compound; space group; method; electron effective mass [m₀]
LiZrCoSi; F4̄3m; HSE06; 1.20